Simulation summary

Q: What does r2SCAN meta-GGA give for tetragonal Ba2Zn3InGa4 [P-4m2]?
A: The reflectance (λ = 450 nm) is 56 %, the reflectance (λ = 550 nm) is 54 %, the reflectance (λ = 633 nm) is 53 % and the reflectance (λ = 650 nm) is 52 %.

Q: What does r2SCAN meta-GGA give for tetragonal Sc2WFe5B2 [P4/mbm]?
A: The atomic volume is 12.2 A^3/atom.